DFT results

With r2SCAN+rVV10, we obtain for MnCl3 in C2/c an enthalpy of formation of -1.3 eV per atom.
Calculations on TlPSe2S in Immm with DFT (r2SCAN) yield an enthalpy of formation of -0.3 eV per atom.
With DFT (r2SCAN), we obtain for CaPaPt2P2 in P-3m1 an enthalpy of formation of -1.3 eV per atom.
Calculations on K2HgSnSe4 in I-42m with r2SCAN+rVV10 yield an enthalpy of formation of -0.9 eV per atom.
With DFT (r2SCAN), we obtain for NaLi3SiO4 in I4/m an enthalpy of formation of -2.5 eV per atom.
With r2SCAN+rVV10, we obtain for YCuTe2 in P3m1 an enthalpy of formation of -1.0 eV per atom.
Calculations on CsTaNF3 in P-62m with r2SCAN+rVV10 yield an enthalpy of formation of -2.6 eV per atom.
Calculations on BaAg2Bi2 in P4/nmm with DFT (r2SCAN) yield an enthalpy of formation of -0.5 eV per atom.
Calculations on NaAgTe6 in Pm-3m with r2SCAN+rVV10 yield an enthalpy of formation of -0.2 eV per atom.
Calculations on rock-salt rhodium monohydride with DFT (r2SCAN) yield an enthalpy of formation of 0.1 eV per atom.
Calculations on InSiHSe4 in P2 with DFT-PBEsol yield an enthalpy of formation of -0.3 eV per atom.
With rev-vdW-DF2, we obtain for ZrSBr in Pmmn an enthalpy of formation of -1.6 eV per atom.